Calculated properties

According to PET-OMAD-S (machine-learned potential), trigonal AlAs$_2$In$_2$N (P-3m1, trigonal) has an isotropic shear modulus μ (Hill approximation) of 36.36 GPa, a modulus of elasticity (Hill average) of 96.24 GPa, a c$_{11}$ of 137.1 GPa, a c$_{12}$ of 74.74 GPa, a c$_{13}$ of 62.21 GPa and a c$_{33}$ of 145.8 GPa.

According to DFT (r2SCAN), monoclinic MgSSeZn (Pm, monoclinic) ((001) plane strained biaxially by +0.8%) has an E(ε) − E(0) of 0.906 meV/atom and a mean in-plane stress (negative in compression) of 0.852 GPa.